Calculated properties

Ru on Zn's site in wurtzite ZnO in P63mc (charge 0, spin 2, about Cs symmetry, nucleus: Zn with 4 O at 1.96 to 1.98 Å, 3.13 Å from the atom with the most spin, mean of 2 alike) was studied in DD-PBE0 on HSE06 geometries (remark: the isotropic part lacks core polarization), where its isotropic hyperfine coupling constant of ⁶⁷Zn equals -0.82 MHz and its axial hyperfine parameter b(⁶⁷Zn) (where A∥ = a + 2b) equals -0.17 MHz.